Calculated properties

Compound, Symmetry, Case, Functional, Remark, Result
SiSTe, P-1, "Al substituting for Si, 1 in 12", rev-vdW-DF2, -, calculated widest gap near the Fermi level 1.185 eV; calculated gap between filled and empty levels 0.000 eV
KCr₃S₅, C2/m, "neutral S vacancy (site 4 of 5), 36-atom cell", AM05, "not the ground state; doubtful: the moment doesn't fit the electron count, so bands are partly filled on this k-mesh", calculated gap between filled and empty levels 0.000 eV
VMoP₂, P3̄m1, -, vdW-DF3-opt1, doubtful: it includes the strain energy of another functional's geometry, formation energy -0.79 eV/atom
Hf2Pt2GaBi, I-42d, -, DFT-r2SCAN, -, volume 21.0 Å³/atom
Mg₄Ag₅Bi(1 1 0), P4/mmm, 7.1 Å film, DFT-r2SCAN, -, mean distance to the nearest neighbour 2.833 Å; distance between the film's outermost nuclei 5.156 Å; shortest distance between two atoms 2.763 Å
Zr2Nb2C3, R-3m, "neutral C vacancy (next to 6 Nb), 28-atom cell", DFT-PBEsol, -, density of states within about 0.4 eV of the Fermi level 0.458 states/eV per atom
ordered Mg₀.₅Cd₀.₅S, Pmc2₁, "neutral antisite Mg on the Cd sublattice, 32-atom cell, from the pure elements", DFT-r2SCAN, -, formation energy -1.68 eV
Ag₂SnSe₃, Fdd2, -, DFT-PBEsol, -, formation energy -0.19 eV/atom
ordered In₀.₅Ga₀.₅S₀.₂₅Se₀.₇₅, Pm, -, rev-vdW-DF2, -, lowest optical phonon at the zone centre (negative if imaginary) 45.57 cm⁻¹
ordered Si₀.₅Sn₀.₅(0 0 1), I2₁3, "3.6 Å film, hydrogen-capped", DFT-PBEsol, -, surface energy relative to the bulk and H2 molecules 0.193 J/m²
Ru₃PtNi₂, Pmma, -, DFT-r2SCAN, -, calculated band gap 0.00 eV
VMoSn₃Te₁₀, Cm, -, DFT-r2SCAN, doubtful, volume 31.1 Å³/atom
Mg3HgS4, Cmmm, "N substituting for S (next to 2 Hg and 4 Mg), 1 in 16", SevenNet-0+D3(BJ) (machine-learned potential), -, substitution energy 2.60 eV
vanadium diselenide, P6₃/mmc, "neutral Se vacancy (site 2 of 2), 36-atom cell, V-rich", rVV10, -, formation energy 0.29 eV
Mg₂OS, Pmmn, "neutral S self-interstitial, 32-atom cell, from the pure elements", DFT (LDA), doubtful: it includes the strain energy of another functional's geometry, formation energy 1.86 eV
Sc₃SiSe₂(0 1 0), C2/c, 5.7 Å film, DFT-r2SCAN, -, mean distance to the nearest neighbour 2.685 Å; distance between the film's outermost nuclei 4.049 Å; shortest distance between two atoms 2.615 Å
ordered Ge₀.₇₅Sn₀.₂₅Pb, Cm, -, DFT-PBEsol, doubtful: the cell and its end members may not have kept one structure, energy of mixing from Ge3Sn5 and Ge3Pb5 in the Fmm2 structure 8.697 meV/atom
CaCuO2, P4/mmm, "W substituting for Ca, 1 in 8", DFT-r2SCAN, -, density of states within about 0.4 eV of the Fermi level 0.303 states/eV per atom
MgIn₂HfO₆, R3, "neutral O vacancy (site 1 of 2), 40-atom cell, from the pure elements", optB86b-vdW, doubtful: it includes the strain energy of another functional's geometry, formation energy 4.56 eV
TiTa₂W₅, I4/mmm, "neutral W vacancy (next to 8 W), 32-atom cell", HISS, -, density of states within about 0.4 eV of the Fermi level 0.694 states/eV per atom
SnGeSi₄, Pm, "B substituting for Si (site 4 of 8), 1 in 16", DFT-r2SCAN, doubtful, substitution energy 0.84 eV
YRu₄P₂(0 0 1), P4₂/mnm, 5.6 Å film, r2SCAN-L, -, density of states within about 0.2 eV of the Fermi level 1.179 states/eV per atom
LaPbSbO₆, P312, -, DFT-HSE06, -, calculated widest gap near the Fermi level 3.713 eV; calculated gap between filled and empty levels 3.713 eV
SrZnGa, Imm2, -, PET-OMat-S (machine-learned potential), -, volume 24.3 Å³/atom
Y₂PtNi₃Si₄, P4̄m2, "neutral antisite Pt on the Si sublattice (site 1 of 3), 30-atom cell, from the pure elements", DFT-r2SCAN, -, formation energy 0.75 eV
Pt₅Zn₃, Cmmm, -, DFT-HSE06, -, density of states within about 0.4 eV of the Fermi level 0.384 states/eV per atom; shear modulus (Hill average) 73.80 GPa; Young's modulus (Hill average) 197.8 GPa; Poisson's ratio (Hill average) 0.340
FeCuO(1 1 0), P4/nmm, 8.0 Å film, DFT-r2SCAN, not the ground state, density of states within about 0.2 eV of the Fermi level 0.408 states/eV per atom; spin polarisation near the Fermi level -55.59 %; largest spin moment on one atom 3.606 μB
Ba4AgAuO6, Cmcm, "Cl substituting for O (site 3 of 3), 1 in 12", DFT-r2SCAN, -, lattice constant a 13.55 Å; lattice constant b 5.927 Å; lattice constant c 11.45 Å; mean distance from the doped site to its nearest neighbour 2.440 Å; change in volume per atom 4.472 %
Hf₅S₈, R3̄m, "Cl substituting for S (3-fold site), 1 in 16", MACE-MPA-0 (machine-learned potential), -, substitution energy 0.08 eV
AuCu₆Ga, P6̄m2, "neutral Cu vacancy (site 2 of 2), 24-atom cell, from the pure elements", DFT (LDA), doubtful: it includes the strain energy of another functional's geometry, formation energy 1.06 eV
Co₂ZnAl₃(1 1 0), P4/mmm, 8.1 Å film, DFT-HSE06, doubtful: it includes the strain energy of another functional's geometry, surface energy 1.32 J/m2
Al7PAs6, Cm, "Sb substituting for P, 1 in 5", DD-r2SCANH+SOC, -, calculated widest gap near the Fermi level 2.263 eV; calculated gap between filled and empty levels 2.263 eV